First-principles data

With DFT (LDA), we obtain for a neutral vacancy on the In sublattice (V_In) in Y-Ni-In compound YNi4In [F-43m, cubic] (24-atom cell) an average DOS within approximately ±0.4 eV of the Fermi level of 0.856 states/eV per atom.
Calculations on a Zn-for-Al substitution (Zn_Al) in Ba-Ca-Cu-Al compound BaCaCuAl [R3m, rhombohedral] (1 in 7) with DFT (LDA) yield an average DOS within approximately ±0.4 eV of the Fermi level of 0.852 states/eV per atom.
Calculations on a neutral Sr vacancy (next to 4 Ge and 3 Ir) in Sr2IrGe [Amm2] (32-atom cell) with hybrid DFT (HSE06) yield an average DOS within approximately ±0.4 eV of the Fermi level of 0.432 states/eV per atom.
With hybrid DFT (HSE06), we obtain for a neutral vacancy on the Sb sublattice (V_Sb) (5-fold site) in strontium palladium tin antimonide (Sr2Pd4SnSb3) [P-4m2, tetragonal] (30-atom cell) an average DOS within approximately ±0.4 eV of the Fermi level of 0.378 states/eV per atom.